Computed values

r²SCAN predicts that Zr₂Ni/SiGe (100) has an interface energy E_int of -0.62 J/m2.
r2SCAN+rVV10 with HSE06 band edges gives the rhombohedral MgPSe₃ (0001)/rhombohedral LaAlO₃ (0001) heterointerface a valence band offset ΔE_v (positive if lower in LaAlO₃) of 0.61 eV and a conduction band offset ΔE_c (positive if lower in LaAlO₃) of -1.63 eV.
r2SCAN+rVV10 predicts that fcc Pd (100) on olivine-type Ca₂GeO₄ (010) has a smallest cross-interface atomic separation of 2.16 angstrom and an interfacial dipole energy of 1.94 eV.
r2SCAN+rVV10 with HSE06 band edges gives Imm2 Cu2SnTe3(010) on I-42d CuAlS2(110) (remark: this method failed a lab check: a barrier's change between two metals on one substrate) an n-type SBH of 2.01 eV and a p-type SBH of 1.13 eV.
r2SCAN+rVV10 gives the interface between Fe (110) and scheelite-structured BaWO₄ (001) (remark: this method failed a lab check: a work of adhesion's change between two substrates) an interface separation energy of 1.08 J/m2, an effective work of adhesion min(W_sep, 2γ_metal) of 1.08 J/m2 and a wetting angle θ of 128 deg.
r2SCAN+rVV10 gives SnSe (010) (Cmcm) on tetragonal Pb₂ZrTiO₆ (110) [perovskite (100)] a work of separation per unit area of 0.92 J/m2, a smallest cross-interface atomic separation of 2.85 angstrom and an interfacial dipole energy of 0.34 eV.
r2SCAN+rVV10 with HSE06 band edges gives Fd-3m C(100) on Pbca HfO2(001) a valence band offset ΔE_v (positive if lower in HfO₂) of 3.60 eV and a conduction band offset ΔE_c (positive if lower in HfO₂) of 2.90 eV. When C on HfO2 is measured, the Schottky barrier for electrons is 2.05 eV (graphene contact). When the interface of C with HfO2 is measured, the valence band offset is 2.6 eV (C's edge is the higher, 120 C ALD film on H-terminated diamond).
r²SCAN predicts that PtZn/β-Ga₂O₃ (100) has an interface energy E_int of 0.69 J/m2.
r2SCAN+rVV10 with HSE06 band edges gives the cubic C (110)/trigonal CaZn₂As₂ (0001) heterointerface a valence band offset ΔE_v (positive if lower in CaZn₂As₂) of -1.21 eV and a conduction band offset ΔE_c (positive if lower in CaZn₂As₂) of 2.89 eV.
r2SCAN+rVV10 predicts that cubic InAs (110) on tetragonal AlInAs₂ (112) [zincblende (110)], fit 2 has a work of separation per unit interface area of 1.52 J/m2, a min. cross-interface atomic distance of 2.45 angstrom and a dipole at the interface of -0.08 eV.
r2SCAN+rVV10 gives Fm-3m LuS(100) on Pmc21 AlGaN2(100) [wurtzite (11-20)] (remark: this method failed a lab check: work of separation) a work of separation per unit area of 2.33 J/m2.
r2SCAN with HSE06 band edges gives Y₂In/InGaP₂ (001) (remark: this method failed its lab check) an n-type SBH of 0.20 eV and a p-type SBH of 1.53 eV.